Calculations on ordered Ta0.25Nb0.75Pt3 (space group Fmm2) with PBEsol yield an enthalpy of formation of -0.71 eV atom⁻¹.

With WC, we obtain for CoMoP2 (space group P6_3/mmc) (remark: doubtful: it includes the strain energy of another functional's geometry) an enthalpy of formation of -0.69 eV atom⁻¹.

Calculations on a 2D form of CoC4N2H8O4 (space group C2/m) (thickness 1 layer) with r2SCAN+rVV10 yield an EA of 3.37 eV.

Calculations on Al2Fe25 (space group R-3m) (distant pair) with r²SCAN yield an electronic DOS in a window of about ±0.4 eV centered on the Fermi energy of 0.774 states/eV per atom, a spin polarization around the Fermi energy of -67.26 %, a total magnetization of the cell of 68.37 Bohr magnetons and a largest local spin magnetic moment μ_spin of 2.907 Bohr magnetons.

With SCAN, we obtain for the (100) surface of AlSiP3 (space group Pnma) (d_slab = 8.8 Å) (remark: doubtful: the cells may differ in a second way, such as a distortion that only some of them made, so their differences needn't come from the stated change) a computed band gap Eg of 0.76 eV.

Calculations on a Si_As center (site 4 of 4) in GaAl4PAs4 (space group P1) (1 out of 12) with r2SCAN+D3(BJ)-ATM (remark: doubtful) yield a ΔE_sub of 2.52 eV.

With PBEsol, we obtain for a Ga_Si center in B20 nickel monosilicide (25% Ga doping) an electronic DOS in a window of about ±0.4 eV centered on the Fermi energy of 0.329 states/eV per atom.

With MGGAC, we obtain for a (100) slab of SrMgAg (thickness: approx. 8 Å, indexing: ordered cell) (remark: doubtful) an electronic DOS in a window of about ±0.2 eV centered on the Fermi energy of 0.627 states/eV per atom.

Calculations on Cs2ZnSbH (space group P21/m) with PET-OMat-S (machine-learned potential) yield a Debye temperature from elastic constants of 123.3 K.

Calculations on a Mo_Sn center in ZrSnS4 (space group Pmn2_1) (1 out of 4) with rev-vdW-DF2 yield a computed gap between the highest occupied and lowest unoccupied levels of 0.000 eV.

With optPBE-vdW, we obtain for AgInSn (space group P2/m) a computed band gap Eg of 0.00 eV.

Calculations on the (101) surface of Ta5RhPt4 (space group P4/mmm) (5.5 Å film) with r²SCAN yield an electron work function of 4.66 eV.

Calculations on Ta2V3Cu (space group R-3m) with r²SCAN yield an electronic DOS in a window of about ±0.4 eV centered on the Fermi energy of 1.095 states/eV per atom.

Calculations on Cs2PtBi2 (space group Cmcm) with r²SCAN yield an enthalpy of formation of -0.49 eV atom⁻¹.

With SevenNet-l3i5 (machine-learned potential), we obtain for a neutral V_Cd center in CdHgZn2Se4 (space group Pmm2) (32-atom host supercell, chemical potentials taken from the elemental phases) a formation energy of 2.46 eV.

With HSE06+D3(BJ), we obtain for IOF3 (iodosyl trifluoride) (space group P2_12_12_1) a computed largest Eg near the Fermi energy of 5.004 eV and a computed gap between the highest occupied and lowest unoccupied levels of 5.004 eV.